Task: estimate the harmonic transition-state theory on RPBE//rev-vdW-DF2 result for the reaction AlH3(N(CH3)3)* → AlH3* + N(CH3)3* on Ru(0001) (remark: it probably has a faster way to split).
Answer: log10 of the forward rate constant in s⁻¹ (200 °C) 1.9, log10 of the forward rate constant in s⁻¹ (300 °C) 4.0, log10 of the forward rate constant in s⁻¹ (400 °C) 5.5, log10 of the backward rate constant in s⁻¹ (300 °C, per site at unit coverages) 11.8 and log10 of the reaction probability per collision from the gas (300 °C) 0.0

Q: What does r2SCAN+rVV10 give for RuCp2 adsorbed on chlorinated monoclinic HfO2(-111), with 2.3 terminal Cl and 6.9 bridging Cl per nm² (molecular adsorption, coverage 0.76 nm⁻²)?
A: The shortest nonbonded distance from adsorbate C to surface Cl is 3.33 Å.

Task: estimate the r2SCAN+rVV10 result for the reaction Mo(MeCp)(CO)2(NO) → Mo(CO)2(NO)* + MeCp* (opening one of the surface's Si-Si bonds; Mo(MeCp)(CO)2(NO) = dicarbonyl(methylcyclopentadienyl)(nitrosyl)molybdenum) on Si(100)-(2×1):H with one H per dimer atom (1.18 nm² supercell) (remark: not checked against measurements).
Answer: reaction energy (from the separated reactants to the adsorbed products) 1.81 eV

Task: estimate the ωB97M-V//r2SCAN+rVV10 result for EtOH adsorbed on fluorinated α-Al2O3(0001), with 15.3 bridging F per nm² (coverage 0.73 per nm², intact) (remark: not checked against measurements).
Answer: adsorption energy (negative if bound) -0.29 eV

Task: estimate the r2SCAN+rVV10 result for one NH3 molecule in low-density amorphous SiO2 (saddle-point configuration at one amorphous cell's bottleneck, nearest atom 2.79 Å from the bottleneck center in the gas-free matrix, minimum penetrant–matrix distance H–O 2.28 Å) (remark: the glass is a bond-switching model; what the saddle joins is unconfirmed; the top is approximate, as no saddle converged).
Answer: harmonic wavenumber of the guest with the glass held still (7th highest mode) 270 cm-1, harmonic wavenumber of the guest with the glass held still (8th highest mode) 230 cm-1, harmonic wavenumber of the guest with the glass held still (9th highest mode) 180 cm-1, harmonic wavenumber of the guest with the glass held still (10th highest mode) 160 cm-1 and harmonic wavenumber of the guest with the glass held still (11th highest mode) 100 cm-1

Task: estimate the optB88-vdW//rev-vdW-DF2 result for Mo(PF)F(a) → Mo(PF)(a) + F(a) on the Mo(110) facet (remark: this method puts whole depositions too far uphill).
Answer: reaction energy (each species adsorbed separately) 0.32 eV

Task: estimate the RPBE//r2SCAN+rVV10 result for the reaction Al* + pyridine(g) → Al(py)* (py = pyridine) at a top Al atom (originally bonded to 4 F and 2 O) on amorphous AlOF (in a rebuilt form of the surface, 1.39 nm² cell) (remark: not checked against measurements; a state may be metastable; one site of one small amorphous model).
Answer: reaction energy of the ligand's uptake -0.29 eV

Q: What does one-shot HSE06 on r2SCAN+rVV10 orbitals and geometries give for the 8-cation-layer free-standing (100) slab of NaCl-type MgO (Fm-3m) (2 by 2 cell, each surface having taken up 4 H2O for every 35 Å²) (remark: not checked against measurements; sensitive to the arrangement of H)?
A: The change in ionisation energy from the bare film (from the bulk band edge, mean of both faces) is -0.48 eV.

Task: estimate the transition-state theory on r2SCAN+rVV10 result for tricarbonyl(trimethylenemethane)ruthenium adsorbed on a full inhibitor layer of acetylacetone (enol) (bound by Hacac → C5H7O2* + ½ H2; 2.7 per nm²), less one molecule per cell, on clean Cu(111) surface (1.48 nm² supercell, gas pressure 10 Pa) (remark: not checked against measurements; the inhibitors move aside, over an unknown barrier; with estimated vibrations).
Answer: log10 of the equilibrium fractional coverage by the intact molecule, ignoring reactions (250 °C) -2.6

Q: What does rev-vdW-DF2 give for interstitial carbon just below the rhodium (111) surface (1.8 carbon atoms per nm², in the most stable of the sites lying 2.15 to 4.3 Å under the surface)?
A: The height of C above the clean surface's top atoms is -3.22 Å, the distance from C to the nearest Rh is 2.00 Å and the Bader charge of C is -0.51 e.

Q: What does r2SCAN-D4/SMD//B3LYP-D4 with 12 explicit outer waters give for the protolytic equilibrium [Cu(C6H4O2)(H2O)2] ⇌ [Cu(C6H4O2)(OH)(H2O)]⁻ + H⁺ in aqueous medium (ligand, in any protonation state: catecholate) (remark: the same calculation in ωB97M-V/SMD missed its lab check; the method's mean absolute error on like measurements is 2.6 log units; a ligand is largely a radical, so the oxidation state is only formal)?
A: The pKa at 25 °C is 1.3.

Q: What does r2SCAN+rVV10 give for one triplet O2 molecule in organosilicate glass (SiCOH) with one methyl group to three Si (modelled as Si30C10O55H30) (at one cell's lowest site, centred 2.71 Å from the nearest atom of the undisturbed glass, closest contact O to H 2.76 Å) (remark: not checked against measurements; the glass is a bond-switching model; the search can miss sites where the gas takes an electron or reacts)?
A: The solution energy (from the free gas, negative if bound) is -0.26 eV and the zero-point correction to the solution energy is 0.02 eV.

Q: What does r2SCAN ΔSCF on r2SCAN+rVV10 geometries give for a surface Zn atom (bonded to 2 O, and to C of the adsorbate; 2.9 Å below the adsorbate-free surface's top heavy atom) beside intact adsorbed hexafluorobutadiene on bare amorphous InGaZnO4 (coverage 0.86 per nm²) (remark: its lab check passed, but had no case like this; one small patch, and a learned potential made the glass; a bond of the surface opens)?
A: The core-level Zn 2p3/2 binding-energy shift (relative to the substrate's own line) is 0.47 eV, the initial-state part of the Zn 2p3/2 shift (relative to the substrate's own line) is 0.82 eV and the final-state (screening) part of the Zn 2p3/2 shift (relative to the substrate's own line) is -0.35 eV.

Task: estimate the PBEsol on HSE06 geometries result for a missing Zn atom next to a Mg atom occupying a Zn lattice site in wurtzite zinc monoxide (space group P6_3mc) (charge 0, spin 1, about C1 symmetry, nucleus: Zn with 4 O at 1.94 to 2.01 Å, 5.31 Å from the atom with the most spin) (remark: the isotropic part lacks core polarization).
Answer: isotropic ⁶⁷Zn hyperfine coupling a -7.41 MHz and axial ⁶⁷Zn hyperfine coupling b (A∥ = a + 2b) -0.91 MHz

Task: estimate the DD-r2SCAN result for a Pt atom occupying a Ga lattice site in CuAu-I ordered In0.5Ga0.5As (space group P-4m2) (total magnetic moment 0 μB for q = +1 and 1 μB for q = 0) (remark: the spin is unsure; such values missed their lab check).
Answer: emission width at 0 K (electron capture at charge +1) 0.09 eV and emission width at 0 K (hole capture at charge 0) 0.08 eV

Task: estimate the r2SCAN+rVV10//rev-vdW-DF2 result for the reaction SiFCH3* → SiCH3* + F* on Si-terminated CoSi2(111) (remark: not checked against measurements).
Answer: reaction energy (each species adsorbed separately) 0.00 eV